DFT results

Crystal & Symmetry & Method & Remark & Energy of mixing from Cs2AgInBr6 and K2AgInBr6 in the Fm-3m structure [meV/atom] \\
\hline
CsKAgInBr$_6$ & F$\bar{4}$3m & r2SCAN & doubtful: the cell and its end members may not have kept one structure & 0.785 \\